Computed values

Ba₅H₂O₂I₄ (space group No. 63), gap: G0W0, wavelength: 355, thickness: 500
functional: r2SCAN+rVV10 with independent particles and G0W0's gap, at 355 nm
refractive index at 355 nm (for photon energies below the direct gap): 2.04
Δn at 355 nm (for hν < direct E_g): 0.018